Computed values

V₇Ru [Im-3m], neutral ruthenium antisite on the vanadium site (next to 2 Ru and 6 V), calculated in a cell of 32 atoms / HSE06 hybrid DFT / density of states N(E) averaged over approximately EF ± 0.4 eV: 0.953 states/eV per atom
InAl₄PSb₄ [I-4], (100)-oriented surface, 14.4 Å thick / r2SCAN meta-GGA / ionization energy: 5.1 eV
Ti₆N₂O [P-31m] / WC / density of states N(E) averaged over approximately EF ± 0.2 eV: 0.902 states/eV per atom
SrMoF₆ [I4/m], (110)-oriented surface, 8.7 Å thick / AM05 (remark: doubtful: the average over energy may be far from the value at the Fermi level itself, and can even change the other way) / density of states N(E) averaged over approximately EF ± 0.2 eV: 0.814 states/eV per atom
La₂ScInO₆ [P2₁/c] / MS1 / calculated energy band gap: 4.2 eV
La₂Ni₃Si₂ [C2/m], (110)-oriented surface, 10.4 Å thick / HSE06 hybrid DFT / E_vac − EF: 3.0 eV
TiNiAl₂ [P4/mmm], neutral aluminum vacancy, calculated in a cell of 32 atoms / HSE06 hybrid DFT / density of states N(E) averaged over approximately EF ± 0.4 eV: 0.427 states/eV per atom
Ti₅Ta₅W₂ [C2/m], neutral tantalum antisite on the titanium site (next to 6 Ta, 4 Ti and 4 W), calculated in a cell of 36 atoms / r2SCAN meta-GGA / density of states N(E) averaged over approximately EF ± 0.4 eV: 1.260 states/eV per atom
Y₅Ga₃ [C2/m] / DFT (PBEsol) / density of states N(E) averaged over approximately EF ± 0.4 eV: 0.991 states/eV per atom
Pd₃Sn [I4/mmm], (100)-oriented surface, 6.1 Å thick / r2SCAN meta-GGA / calculated energy band gap: 0.0 eV
Cd4S3Te [P-4m2], neutral Cd vacancy (next to 2 S and 2 Te), 32-atom cell, from the pure elements / PET-OMat-S (machine-learned potential) / energy of formation: 2.5 eV
SrS3 [Aea2], (100) surface, 6.7 Å film / optB88-vdW / ionization energy: 4.9 eV
FeSi-type PdAl, nickel incorporated on the aluminum sublattice, 1 out of 16 / PET-OMat-S (machine-learned potential) / substitutional energy: 1.9 eV
GeSi₃C [R-3m] / r2SCAN meta-GGA / V/N: 17 Å3/atom
TaRh₈ [I4/mmm] / r2SCAN meta-GGA / calculated energy band gap: 0.0 eV
ZrSn₃S₆Te₂ [Cm], phosphorus incorporated on the sulfur sublattice (site 2 of 4), 1 out of 12 / HSE06 hybrid DFT / density of states N(E) averaged over approximately EF ± 0.4 eV: 0.108 states/eV per atom